First-principles data

[PBEsol] NbV5 (Cmmm, #65) (remark: without LO-TO splitting): top zone-centre optical mode = 273 1/cm
[optB88-vdW] YMo2B6 (P6/mmm, #191) (remark: doubtful: it includes the strain energy of another functional's geometry): formation enthalpy = -0.42 eV/atom